Calculated properties

According to HSE06, sodium lithium oxide (Na2LiO9) (#44) has a calculated Eg of 0.0 eV.

At the HSE06+D3(BJ) level, BF4H3O (#2) (remark: without LO-TO splitting) shows a maximum zone-center phonon frequency (no LO-TO splitting) of 3300 1/cm.

At the HSE06 level, intermetallic WIrTiAl (#216) (using the NbIrTiAl cell parameters) shows a calculated Eg of 0.0 eV.

At the HSE06 level, sodium copper selenide (NaCuSe) (#63) (under 6 GPa) shows a calculated lowest direct bandgap of 2.946 eV.